* SrAg<sub>5</sub> in No. 191, (10-10) single crystal, in-plane transport perpendicular to [0001], fully diffuse surface scattering (p = 0): r2SCAN + a Boltzmann size-effect model (remark: not checked against measurements; its bulk resistivity comes from a calculation that missed its lab check) square-wire resistivity at 295 K and 5 nm linewidth 35.7 μΩ-cm, square-wire resistivity at 295 K and 10 nm linewidth 23.1 μΩ-cm, square-wire resistivity at 295 K and 20 nm linewidth 16.5 μΩ-cm
* NiSi in Pmmn, (100) top surface, current in that plane and perpendicular to [010], single crystal with fully diffuse surfaces, with the a axis shorter than b: r2SCAN + a Boltzmann size-effect model (remark: not checked against measurements; its bulk resistivity comes from a calculation that missed its lab check) square-wire resistivity at 295 K and 5 nm linewidth 19.7 μΩ-cm, square-wire resistivity at 295 K and 10 nm linewidth 13.5 μΩ-cm, square-wire resistivity at 295 K and 20 nm linewidth 10.3 μΩ-cm